Simulation summary

Within DFT (r2SCAN), CdCuAgSiSe4 (space group I-4) is found to have an ε_∞ of 8.09, a vibrational part of the static dielectric constant of 3.03, a RI of 2.84, a birefringence Δn of 0.000, a normal-incidence reflectance below the band gap of 0.230 and an electronic polarizability volume of 32.1 Å³ per formula unit.

Within HSE06 + spin-orbit coupling, IrGeP (space group Pmn21) is found to have an intrinsic a-axis conductivity per unit relaxation time (σ_a/τ) at room temperature of 0.00017 ×10¹⁸ per Ω m s, an intrinsic a-axis conductivity per unit relaxation time (σ_a/τ) at T = 600 K of 0.041 ×10¹⁸ per Ω m s, an intrinsic a-axis conductivity per unit relaxation time (σ_a/τ) at T = 900 K of 0.40 ×10¹⁸ per Ω m s, a b-axis electrical conductivity per relaxation time σ/τ of the undoped material at room temperature of 0.00020 ×10¹⁸ per Ω m s, a b-axis electrical conductivity per relaxation time σ/τ of the undoped material at 600 K of 0.050 ×10¹⁸ per Ω m s and a b-axis electrical conductivity per relaxation time σ/τ of the undoped material at 900 K of 0.49 ×10¹⁸ per Ω m s.

V3K2O8 (space group P4bm) was studied in r2SCAN+U and HSE06, where its frequency of the strongest IR mode equals 819 1/cm, its band strength A of the most intense IR absorption equals 3468 km/mol, its total intensity of the IR-active modes equals 10046 km/mol and its maximum polar-mode LO frequency ω_LO equals 1050 1/cm.

Within DFT (r2SCAN), cobalt monoboride (space group Pnma) (at a temperature of 600 K) is found to have a Λ_median of heat-carrying phonons of 18 nm, a median v_g of heat-carrying phonons of 4.0 km/s and a median lifetime of heat-carrying phonons of 4.3 ps.